Within optB88-vdW//rev-vdW-DF2, the reaction CCHCHCHCO* → CCHCHCHC* + O* on Rh(111) (remark: the same calculation in rev-vdW-DF2 missed its lab check) is found to have an activation barrier relative to the adsorbed reactant of 1.37 eV.